{"compound": "Ru₄Al₄NiCu", "space_group": "P4/m", "method": "r²SCAN+rVV10", "remark": "doubtful: it includes the strain energy of another functional's geometry", "energy of mixing from CuAl2Ru2 and NiAl2Ru2 in the P4/m structure [meV/atom]": 1.187}